Computed values

Task: estimate the PET-OMAD-S (machine-learned potential) result for the (100) surface of ScRhCuSi2 (I-4m2) (5.7 Å film).
Answer: γ_surf 1.9 J/m²

Task: estimate the LDA result for the (100) surface of ZrCuSiP (P4/nmm) (7.1 Å film) (remark: doubtful: it includes the strain energy of another functional's geometry).
Answer: γ_surf 2.2 J/m²

Q: What does PET-MAD-S 1.6 (machine-learned potential) give for the (010) facet of monoclinic Ba₂PdPH (P2₁/m) (4.4 Å slab)?
A: The γ_surf is 0.5 J/m².

Task: estimate the PBEsol result for the (001) facet of orthorhombic CaPdIn₂ (Cmcm) (15.5 Å slab).
Answer: γ_surf 1.2 J/m²